Calculated properties

platinum dialuminide (PtAl₂) [Fm3̄m], P diffusing interstitially, stable configuration: substitutional P on the Pt sublattice plus the ejected Pt atom by RPBE + harmonic transition-state theory on rescaled r²SCAN geometries and vibrations (remark: not checked against measurements; the lowest interstitial has a host atom off its site, which may take a high barrier to reach; in the undisturbed crystal it would dissolve less, bind to vacancies much more strongly and perhaps move faster; reaching this path from the most stable site may cost more) -> log10 of the diffusivity in m²/s (100 °C) -31.9, log10 of the diffusivity in m²/s (400 °C) -20.6, log10 of the diffusivity in m²/s (800 °C) -15.4, activation energy of diffusion (Arrhenius slope at 400 °C) 1.88 eV, log10 of the diffusion prefactor D0 in m²/s (400 °C) -6.5